- NH2/NH-terminated amorphous Si3N4 (4.3 NH2/nm², 4.3 NH/nm²), reaction tBuCOOH → O2CtBu* + H* (by O-H scission, opening one of the surface's Si-N bonds; tBuCOOH = pivalic acid), 1.16 nm² cell, gas at 10 Pa: transition-state theory on HSE06-D3(BJ)//r²SCAN+rVV10 (remark: r2SCAN+rVV10 missed its lab check on sticking probabilities; its edge-sharing tetrahedra may be unusually reactive; one patch of a glass that a learned potential made; the product can fall back, so it assumes a further step that takes 1 s; the slab has a lower form) log10 of the site-normalized net reaction rate in s⁻¹ at 150 °C, with competing channels neglected 1.2, log10 of the site-normalized net reaction rate in s⁻¹ at 250 °C, with competing channels neglected -1.6, log10 of the site-normalized net reaction rate in s⁻¹ at 350 °C, with competing channels neglected -3.5, log10 of the site-normalized net reaction rate in s⁻¹ at 450 °C, with competing channels neglected -4.9
- Cu2O(100) with a bridging OH density of 5.6 nm⁻², as a model of the native oxide on Cu, reaction O-H* + HfCl4 → O-HfCl3* + HCl at a full inhibitor layer of butanethiol (bound by BuSH + OH* → C4H9S* + H2O; 5.6 per nm²), less one molecule per cell,, 1.43 nm² cell, gas at 10 Pa: transition-state theory on optB88-vdW//r²SCAN+rVV10 (remark: not checked against measurements; with estimated vibrations) log10 of the site-normalized net reaction rate in s⁻¹ at 150 °C, with competing channels neglected -8.3, log10 of the site-normalized net reaction rate in s⁻¹ at 250 °C, with competing channels neglected -6.8, log10 of the site-normalized net reaction rate in s⁻¹ at 350 °C, with competing channels neglected -5.8
- clean (100) surface of TiN, reaction Mo(PhEt)2 → Mo(PhEt)* + PhEt* (Mo(PhEt)2 = bis(ethylbenzene)molybdenum) at a full inhibitor layer of acetic acid (bound by AcOH → C2H3O2* + ½ H2; 5.6 per nm²), less one molecule per cell,, 1.78 nm² cell, gas at 10 Pa: transition-state theory on rev-vdW-DF2//r²SCAN+rVV10 (remark: not checked against measurements; a by-product's leaving isn't counted; a spectator ligand has slipped on or left its metal; from a constrained structure, not a true saddle; with estimated vibrations) log10 of the site-normalized net reaction rate in s⁻¹ at 150 °C, with competing channels neglected -26.1, log10 of the site-normalized net reaction rate in s⁻¹ at 250 °C, with competing channels neglected -21.4, log10 of the site-normalized net reaction rate in s⁻¹ at 350 °C, with competing channels neglected -18.3
- clean Cu(111), reaction Ru(EtCp)2 → C14H17Ru* + H* (by C-H scission; Ru(EtCp)2 = bis(ethylcyclopentadienyl)ruthenium) at a full inhibitor layer of pivalic acid (bound by tBuCOOH → C5H9O2* + ½ H2; 3.4 per nm²), 1.48 nm² cell, gas at 10 Pa: transition-state theory on optB88-vdW//r²SCAN+rVV10 (remark: not checked against measurements; an unconfirmed saddle; assumes that the H is carried off; the inhibitors move aside, over an unknown barrier; with estimated vibrations) log10 of the site-normalized net reaction rate in s⁻¹ at 150 °C, with competing channels neglected -19.0, log10 of the site-normalized net reaction rate in s⁻¹ at 250 °C, with competing channels neglected -15.5, log10 of the site-normalized net reaction rate in s⁻¹ at 350 °C, with competing channels neglected -13.1
- amorphous WO3 with an OH density of 4.1 nm⁻², as a model of native W oxide, reaction Mo(C6H6)2 → Mo(C6H6)* + C6H6, 1.46 nm² cell, gas at 10 Pa: transition-state theory on optB88-vdW//r²SCAN+rVV10 (remark: r2SCAN+rVV10 missed its lab check on sticking probabilities; a lower path may exist; a structure isn't fully relaxed; an electron probably moves on adsorption; an upper limit; from a constrained structure, not a true saddle; may be too low, as electrons probably enter the slab's coarsely sampled conduction band; one patch of a glass that a learned potential made; the adsorbed molecule is an ion; with estimated vibrations) log10 of the site-normalized net reaction rate in s⁻¹ at 150 °C, with competing channels neglected 0.6, log10 of the site-normalized net reaction rate in s⁻¹ at 250 °C, with competing channels neglected 2.8, log10 of the site-normalized net reaction rate in s⁻¹ at 350 °C, with competing channels neglected 3.3, log10 of the site-normalized net reaction rate in s⁻¹ at 450 °C, with competing channels neglected 2.9
- amorphous SiO2 with 4.1 OH per 100 Å² of surface, reaction O-H* + Ru(acac)2(CO)2 → O-Ru(acac)(CO)2* + Hacac (Ru(acac)2(CO)2 = bis(acetylacetonato)dicarbonylruthenium) at a full inhibitor layer of acetic acid (bound by AcOH + OH* → C2H3O2* + H2O; 3.4 per nm²), less one molecule per cell,, 1.45 nm² cell, gas at 10 Pa: transition-state theory on r²SCAN+rVV10 (remark: not checked against measurements; one patch of a glass that a learned potential made; the slab has a lower form; with estimated vibrations) log10 of the site-normalized net reaction rate in s⁻¹ at 150 °C, with competing channels neglected -8.6, log10 of the site-normalized net reaction rate in s⁻¹ at 250 °C, with competing channels neglected -7.7, log10 of the site-normalized net reaction rate in s⁻¹ at 350 °C, with competing channels neglected -7.0
- bare Ru(0001), reaction Hf(NMe2)4 → C8H23HfN4* + H* (by C-H scission; Hf(NMe2)4 = tetrakis(dimethylamido)hafnium) at a full inhibitor layer of acetic acid (bound by AcOH → C2H3O2* + ½ H2; 7.6 per nm²), less one molecule per cell,, 1.57 nm² cell, gas at 10 Pa: transition-state theory on r²SCAN+rVV10 (remark: not checked against measurements; a product has no bond to the surface, and might desorb; an unconfirmed saddle; assumes that the H is carried off; with estimated vibrations) log10 of the site-normalized net reaction rate in s⁻¹ at 150 °C, with competing channels neglected -8.7, log10 of the site-normalized net reaction rate in s⁻¹ at 250 °C, with competing channels neglected -8.3, log10 of the site-normalized net reaction rate in s⁻¹ at 350 °C, with competing channels neglected -8.0
- amorphous Al2O3 with 7.2 OH per 100 Å² of surface, reaction [C2H3O2]* + MoCp2H2 → H* + [C2H3O2]MoH(C5H5)2* (MoCp2H2 = bis(cyclopentadienyl)dihydridomolybdenum) at a full inhibitor layer of acetic acid (bound by AcOH + OH* → C2H3O2* + H2O; 5.4 per nm²), 1.11 nm² cell, gas at 10 Pa: transition-state theory on ωB97M-V//r²SCAN+rVV10 (remark: not checked against measurements; a higher saddle may lie on the way; an unconfirmed saddle; one patch of a glass that a learned potential made; other bonds change too; the product can fall back, so it assumes a further step that takes 1 s; the reference layer relaxed to a lower form; the slab has a lower form; with estimated vibrations) log10 of the site-normalized net reaction rate in s⁻¹ at 150 °C, with competing channels neglected -31.9, log10 of the site-normalized net reaction rate in s⁻¹ at 250 °C, with competing channels neglected -26.0, log10 of the site-normalized net reaction rate in s⁻¹ at 350 °C, with competing channels neglected -23.1
- clean W(110), reaction [C8H20NSi]* + Hf(NMe2)4 → NMe2* + [C8H20NSi]Hf(NMe2)3* (Hf(NMe2)4 = tetrakis(dimethylamido)hafnium) at a full inhibitor layer of butyl(dimethylamino)dimethylsilane (bound by SiMe2(nBu)(NMe2) → SiC8H20N* + ½ H2; 2.0 per nm²), less one molecule per cell,, 1.48 nm² cell, gas at 10 Pa: transition-state theory on optB88-vdW//r²SCAN+rVV10 (remark: not checked against measurements; an unconfirmed saddle; with estimated vibrations) log10 of the site-normalized net reaction rate in s⁻¹ at 150 °C, with competing channels neglected -20.6, log10 of the site-normalized net reaction rate in s⁻¹ at 250 °C, with competing channels neglected -18.0, log10 of the site-normalized net reaction rate in s⁻¹ at 350 °C, with competing channels neglected -16.3
- amorphous HfO2 with 6.7 OH per 100 Å² of surface, reaction O-H* + HfCp(NMe2)3 → O-Hf(C5H5)(NMe2)2* + HNMe2 (HfCp(NMe2)3 = (cyclopentadienyl)tris(dimethylamido)hafnium) at a full inhibitor layer of trichloro(propyl)silane (bound by Si(nPr)Cl3 + H* → SiC3H7Cl2* + HCl; 2.5 per nm²), 1.19 nm² cell, gas at 10 Pa: transition-state theory on optB88-vdW//r²SCAN+rVV10 (remark: not checked against measurements; a higher saddle may lie on the way; a spectator ligand has slipped on or left its metal; an unconfirmed saddle; one patch of a glass that a learned potential made; with estimated vibrations) log10 of the site-normalized net reaction rate in s⁻¹ at 150 °C, with competing channels neglected -26.6, log10 of the site-normalized net reaction rate in s⁻¹ at 250 °C, with competing channels neglected -22.9, log10 of the site-normalized net reaction rate in s⁻¹ at 350 °C, with competing channels neglected -20.4
- disordered RuO2 layer on Ru(0001), with 3.8 OH per nm² (a model of ruthenium's native oxide), reaction O-H* + Ru(tmm)(CO)3 → O-Ru(CO)3(tmm·H)* (Ru(tmm)(CO)3 = tricarbonyl(trimethylenemethane)ruthenium) at a full inhibitor layer of butanethiol (bound by BuSH + OH* → C4H9S* + H2O; 3.8 per nm²), less one molecule per cell,, 1.57 nm² cell, gas at 10 Pa: transition-state theory on rev-vdW-DF2//r²SCAN+rVV10 (remark: not checked against measurements; a higher saddle may lie on the way; an unconfirmed saddle; its electronic state is in doubt; one patch of a glass that a learned potential made; the product can fall back, so it assumes a further step that takes 1 s; the reference layer relaxed to a lower form; with estimated vibrations) log10 of the site-normalized net reaction rate in s⁻¹ at 150 °C, with competing channels neglected -27.5, log10 of the site-normalized net reaction rate in s⁻¹ at 250 °C, with competing channels neglected -24.9, log10 of the site-normalized net reaction rate in s⁻¹ at 350 °C, with competing channels neglected -23.2
- amorphous TiO2 with 4.1 OH per 100 Å² of surface, reaction MoCl5 → MoCl4* + Cl* at a full inhibitor layer of acetic acid (bound by AcOH + OH* → C2H3O2* + H2O; 4.1 per nm²), 1.46 nm² cell, gas at 10 Pa: transition-state theory on optB88-vdW//r²SCAN+rVV10 (remark: not checked against measurements; one patch of a glass that a learned potential made; the product can fall back, so it assumes a further step that takes 1 s; with estimated vibrations) log10 of the site-normalized net reaction rate in s⁻¹ at 250 °C, with competing channels neglected -7.1, log10 of the site-normalized net reaction rate in s⁻¹ at 400 °C, with competing channels neglected -8.6, log10 of the site-normalized net reaction rate in s⁻¹ at 550 °C, with competing channels neglected -9.6